Computed values

[r²SCAN] monoclinic ZnGaInO4 [P2/m], In vacancy neighboring a H interstitial defect, with its cations ordered, in its lowest form at each charge (remark: not checked against measurements): V_rel (q = -2, E_F = VBM) = -1.2 Å³, relaxation volume ΔV_rel of the -2 charge state, Fermi energy at the conduction band edge = -7.5 Å³, dΔE_f/dε for (001) in-plane biaxial strain (positive in tension), q = -2, ε_F = 0 at the VBM = -20 meV/%, strain derivative of the defect formation energy under uniaxial tension along [100], charge state -2, Fermi level at the VBM = 19 meV/%
[GGA-PBEsol] orthorhombic PtSi [Pnma], P interstitial defect (remark: the crystal distorts easily, so it may depend on the cell; another form has nearly the same energy): relaxation volume in a 192-site supercell = 22.3 Å³, d_min(defect–Si) = 2.13 Å, QTAIM charge of the P defect atom = -0.85 e
[r²SCAN] Si, substitutional B neighboring a Mn interstitial defect, in its lowest form at each charge: V_rel (q = +1, E_F = VBM) = -8.2 Å³, relaxation volume ΔV_rel of the +1 charge state, Fermi energy at the conduction band edge = -11.0 Å³, dΔE_f/dε for (001) in-plane biaxial strain (positive in tension), q = +1, ε_F = 0 at the VBM = 63 meV/%, lowest slope of formation energy vs. tensile strain among defect orientations, uniaxial stress along [110], charge +1, Fermi level at the valence band maximum = 18 meV/%, max ∂E_form/∂ε for [110] uniaxial stress, tension positive, maximum taken over orientations, charge state q = +1, ε_F = VBM = 40 meV/%
[HSE] θ-Al2O3 [C2/m], F replacing O neighboring a H interstitial defect, in its lowest form at each charge (remark: not checked against measurements): relaxation volume in charge state 0 = 5.9 Å³, dE_f/dε for biaxial strain in the (001) plane, tension positive, q = 0 = -61 meV/%, dE_f/dε (uniaxial stress ∥ [100], tensile ε > 0, q = 0) = -43 meV/%
[DD-r2SCAN] sinoite (Si2N2O), Al replacing Si, in its lowest form at each charge (remark: not checked against measurements): V_rel (q = +1, E_F = VBM) = 4.6 Å³, relaxation volume ΔV_rel of the +1 charge state, Fermi energy at the conduction band edge = 14.8 Å³
[DD-r2SCAN] bixbyite Sc2O3, O vacancy, in its lowest form at each charge (remark: not checked against measurements): V_rel (q = +2, E_F = VBM) = 3.0 Å³, relaxation volume ΔV_rel of the +2 charge state, Fermi energy at the conduction band edge = 5.6 Å³, biaxial strain coefficient of the defect formation energy ((001) plane, tensile positive), lowest value over all orientations, charge state +2, Fermi energy at the valence-band edge = -45 meV/%, largest (most positive) strain derivative of the formation energy among defect orientations, (001) biaxial tension, charge state +2, Fermi level at the valence band maximum = -34 meV/%, lowest slope of formation energy vs. tensile strain among defect orientations, uniaxial stress along [110], charge +2, Fermi level at the valence band maximum = -48 meV/%, max ∂E_form/∂ε for [110] uniaxial stress, tension positive, maximum taken over orientations, charge state q = +2, ε_F = VBM = 17 meV/%
[r²SCAN] monoclinic ZrHfO4 [Pc], Mn replacing Hf, an ordered alloy, in its lowest form at each charge (remark: not checked against measurements): V_rel (q = -2, E_F = VBM) = 4.4 Å³, relaxation volume ΔV_rel of the -2 charge state, Fermi energy at the conduction band edge = 0.2 Å³
[HSE] MgO, S replacing O, in its lowest form at each charge (remark: not checked against measurements): V_rel (q = +1, E_F = VBM) = 16.2 Å³, relaxation volume ΔV_rel of the +1 charge state, Fermi energy at the conduction band edge = 26.5 Å³
[DD-r2SCAN] 3C-SiC [F-43m], antisite C on the Si sublattice, in its lowest form at each charge (remark: not checked against measurements): relaxation volume in charge state 0 = -9.7 Å³, dE_f/dε for biaxial strain in the (001) plane, tension positive, q = 0 = 192 meV/%, dE_f/dε (uniaxial stress ∥ [110], tensile ε > 0, q = 0) = 102 meV/%
[HSE] GaN, Li replacing Ga, in its lowest form at each charge (remark: not checked against measurements): V_rel (q = -1, E_F = VBM) = 2.5 Å³, relaxation volume ΔV_rel of the -1 charge state, Fermi energy at the conduction band edge = -3.6 Å³, dΔE_f/dε for (001) in-plane biaxial strain (positive in tension), q = -1, ε_F = 0 at the VBM = -61 meV/%, strain derivative of the defect formation energy under uniaxial tension along [100], charge state -1, Fermi level at the VBM = -21 meV/%
[GGA-PBEsol] Cu, Pt–vacancy pair, in the lowest form on its migration path (remark: this method missed its lab check): trace of the relaxation volume tensor = 0.2 Å³
[GGA-PBEsol] monoclinic Ga2O3, Ge replacing Ga neighboring a Ga vacancy, in the lowest form on its migration path (remark: not checked against measurements): V_rel (q = -2, E_F = VBM) = 0.7 Å³, relaxation volume ΔV_rel of the -2 charge state, Fermi energy at the conduction band edge = -13.9 Å³
[r²SCAN] CuAl [C2/m], Al on Cu's site, the 2a Cu site, cell with β = 125°: relaxation volume in a 240-site supercell = 7.0 Å³, d_min(defect–Cu) = 2.50 Å
[r²SCAN] bixbyite In2O3 [Ia-3], C replacing O neighboring F replacing O, in its lowest form at each charge (remark: not checked against measurements): V_rel (q = +1, E_F = VBM) = 7.3 Å³, relaxation volume ΔV_rel of the +1 charge state, Fermi energy at the conduction band edge = 12.7 Å³, biaxial strain coefficient of the defect formation energy ((001) plane, tensile positive), lowest value over all orientations, charge state +1, Fermi energy at the valence-band edge = -178 meV/%, largest (most positive) strain derivative of the formation energy among defect orientations, (001) biaxial tension, charge state +1, Fermi level at the valence band maximum = 89 meV/%, lowest slope of formation energy vs. tensile strain among defect orientations, uniaxial stress along [110], charge +1, Fermi level at the valence band maximum = -113 meV/%, max ∂E_form/∂ε for [110] uniaxial stress, tension positive, maximum taken over orientations, charge state q = +1, ε_F = VBM = 62 meV/%
[r²SCAN] InP, Li replacing In, in its lowest form at each charge: V_rel (q = -2, E_F = VBM) = -8.4 Å³, relaxation volume ΔV_rel of the -2 charge state, Fermi energy at the conduction band edge = -35.8 Å³, dΔE_f/dε for (001) in-plane biaxial strain (positive in tension), q = -2, ε_F = 0 at the VBM = 33 meV/%, strain derivative of the defect formation energy under uniaxial tension along [110], charge state -2, Fermi level at the VBM = 16 meV/%
[r²SCAN] hexagonal Ru [P63/mmc], substitutional Cr (remark: it's magnetic in only some functionals): relaxation volume in a 216-site supercell = -1.0 Å³, d_min(defect–Ru) = 2.63 Å, QTAIM charge of the Cr defect atom = 0.86 e, μ_Cr of the defect atom (local, > 0 if aligned with the cell moment) = 1.88 Bohr magnetons
[r²SCAN] trigonal Ta2N [P-31m], H interstitial defect, most stable site, H next to 6 Ta and 2 N (remark: rough, from a coarse k-mesh): trace of the relaxation volume tensor = 1.0 Å³
[HSE] o-HfO2 [Pca21], Mg replacing Hf neighboring an O vacancy, in its lowest form at each charge (remark: not checked against measurements): relaxation volume in charge state 0 = 0.3 Å³, dE_f/dε for biaxial strain in the (001) plane, tension positive, q = 0 = 57 meV/%, dE_f/dε (uniaxial stress ∥ [100], tensile ε > 0, q = 0) = 31 meV/%
[HSE] ZnO, N replacing O neighboring N replacing O, in its lowest form at each charge (remark: the pair may not be bound; not checked against measurements): V_rel (q = -2, E_F = VBM) = 2.7 Å³, relaxation volume ΔV_rel of the -2 charge state, Fermi energy at the conduction band edge = -2.5 Å³, dΔE_f/dε for (001) in-plane biaxial strain (positive in tension), q = -2, ε_F = 0 at the VBM = -9 meV/%, lowest slope of formation energy vs. tensile strain among defect orientations, uniaxial stress along [100], charge -2, Fermi level at the valence band maximum = -9 meV/%, max ∂E_form/∂ε for [100] uniaxial stress, tension positive, maximum taken over orientations, charge state q = -2, ε_F = VBM = 1 meV/%
[DD-r2SCAN] diamond (C), substitutional Sc, in its lowest form at each charge: V_rel (q = -1, E_F = VBM) = 13.7 Å³, relaxation volume ΔV_rel of the -1 charge state, Fermi energy at the conduction band edge = 12.8 Å³, dΔE_f/dε for (001) in-plane biaxial strain (positive in tension), q = -1, ε_F = 0 at the VBM = -717 meV/%, strain derivative of the defect formation energy under uniaxial tension along [110], charge state -1, Fermi level at the VBM = -355 meV/%
[r²SCAN] rutile GeO2 [P42/mnm], Co on Ge's site, in its lowest form at each charge (remark: not checked against measurements): V_rel (q = -1, E_F = VBM) = 0.3 Å³, relaxation volume ΔV_rel of the -1 charge state, Fermi energy at the conduction band edge = -7.9 Å³, dΔE_f/dε for (001) in-plane biaxial strain (positive in tension), q = -1, ε_F = 0 at the VBM = -3 meV/%, strain derivative of the defect formation energy under uniaxial tension along [100], charge state -1, Fermi level at the VBM = -1 meV/%
[r²SCAN] cubic AlIr [Pm-3m], H(i) migration, at the highest saddle for diffusion in three dimensions, H next to 1 Ir and 2 Al (remark: the real crystal is probably full of vacancies, unlike this ideal one; rough, from a coarse k-mesh): trace of the relaxation volume tensor = 4.8 Å³
[DD-r2SCAN] cubic Y2O3 [Ia-3], oxygen divacancy, in its lowest form at each charge (remark: a doubtful electronic state; not checked against measurements): relaxation volume in charge state 0 = 2.3 Å³, min. slope of formation energy vs. (001) biaxial tensile strain across orientational variants of the defect, charge 0 = -45 meV/%, biaxial strain coefficient of the defect formation energy ((001) plane, tensile positive), highest value over all orientations, charge state 0 = -9 meV/%, rate of change of the formation energy with uniaxial-stress tensile strain along [110], q = 0, lowest value over orientations = -18 meV/%, maximum ∂E_form/∂ε over orientations, uniaxial tension along [110] with lateral relaxation, charge state 0 = -1 meV/%
[r²SCAN] CaF2-type CoSi2, Zr replacing Co neighboring a Co vacancy, in the lowest form on its migration path (remark: a rival form or path lies close; not checked against measurements): trace of the relaxation volume tensor = 12.3 Å³